DFT results

| Compound | System | Functional | Remark | Ti 2p3/2 BE shift from the substrate signal [eV] | Initial-state component of the Ti 2p3/2 binding energy shift with respect to the substrate line [eV] | Core-hole screening contribution to the Ti 2p3/2 BE shift relative to the substrate signal [eV] |
|---|---|---|---|---|---|---|
| bare TiN(100) surface | surface Ti atom (bonded to 5 N, and to O of the adsorbate; 0.1 Å below the adsorbate-free surface's top heavy atom) beside intact adsorbed EtOH, surface concentration Γ = 0.86 nm⁻² | r2SCAN ΔSCF on r2SCAN+rVV10 geometries | its lab check passed, but had no case like this | 0.16 | 0.26 | -0.10 |